## (112̄0) Ru surface (R3̄m, rhombohedral), 4.0 Å film
MACE-MPA-0 (machine-learned potential) results
specific surface energy: 2.99 J m⁻²